## amorphous SiO2 with an OH coverage of 4.1 nm⁻², etch step (*O)2SiF(OH) + HF(g) + HF(g) → (*O)2SiF2 + HF(g) + H2O(g) (HF replacing OH, with a second HF as the proton's relay), reactant-state bonds at one Si centre: r(Si–F) = 1.59 Å, r(Si–O) = 1.59/1.61/1.63 Å, cell area = 1.45 nm²
transition-state theory on ωB97M-V//r2SCAN+rVV10 with a CCSD(T) cluster correction results
remark: r2SCAN+rVV10 missed its lab check on barriers; one patch of a glass that a learned potential made; one site of one small amorphous model; the products lie above the transition state; the reference surface relaxed to a lower form; the surface is metastable, as it has a lower form
log10 of the rate constant of crossing the barrier in s⁻¹ (from the adsorbed state, 25 °C): -1.1
log10 of the rate constant of crossing the barrier in s⁻¹ (from the adsorbed state, 250 °C): 4.4
log10 of the rate constant of crossing the barrier in s⁻¹ (from the adsorbed state, 600 °C): 7.2